aqueous-phase rupture of the Si-H bond of the Si model Si(SiH3)2(OH)-H by HF accompanied by H3O⁺, associative route in 1 M pre-associated etchant with 3 extra explicit solvent waters by LC-ωPBE-D3(BJ)/SMD//B3LYP-D4 (remark: this method missed its lab check) => largest free energy barrier at 25 °C measured from the reactants or any preceding minimum 71.1 kJ/mol, log10 of the per-bond transition state theory rate in s⁻¹ at 25 °C with 1 M preformed etchant complex 0.3
the aqueous cleavage of the Ge-Ge bond of GeH2(GeH3)-GeH3 (a cluster model of germanium) by water, 2 further explicit waters, in pure water, direct path with no adduct by LC-ωPBE-D3(BJ)/SMD//B3LYP-D4 (remark: this method missed its lab check; ωB97M-V's barriers for Ge and SiGe are far above those from measured etch rates) => largest free energy barrier at 25 °C measured from the reactants or any preceding minimum 191.8 kJ/mol, base-10 logarithm of the per-bond Eyring rate (s⁻¹) in neat water at 25 °C -20.8
cleavage of the Si-O bond of Si(OH)2-O by HF with HCl in aqueous solution, ring Si(OH)2O(SiH2O)2 (cluster model of strained SiO2), associative route in 1 M pre-associated etchant with 3 extra explicit solvent waters by ωB97M-V/SMD//B3LYP-D4 (remark: this method missed its lab check) => largest free energy barrier at 25 °C measured from the reactants or any preceding minimum 58.9 kJ/mol, log10 of the per-bond transition state theory rate in s⁻¹ at 25 °C with 1 M preformed etchant complex 2.5
the aqueous oxidation of the Si-Ge bond of Si(GeH3)(OH)2-GeH3 (a cluster model of SiGe) by HO2⁻, 4 further explicit waters, etchant at 1 mol/L, multistep oxidation by r2SCAN-D4/SMD//B3LYP-D4 (remark: this method missed its lab check; ωB97M-V's barriers for Ge and SiGe are far above those from measured etch rates) => largest free energy barrier at 25 °C measured from the reactants or any preceding minimum 39.2 kJ/mol, log₁₀(k_TST/s⁻¹) per bond (25 °C, [etchant] = 1 M) 5.9